Calculations on the (110) ScZnKS3 surface (space group Cmcm) with r2SCAN yield a surface energy of 0.51 J m-2.
Calculations on the (10-10) surface of Gd3Pd2Tl3 (space group P-62m) with r2SCAN yield a surface energy of 1.02 J m-2.